First-principles data

compound & symmetry & case & method & result \\
\hline
NiPdIn₂(110) surface & Fm3̄m & treated as non-magnetic & r2SCAN+rVV10 & work function Φ 4.64 eV \\
ThCu₂P₂ & P3̄m1 & - & DFT-r2SCAN & calculated Eg (direct) 0.70 eV \\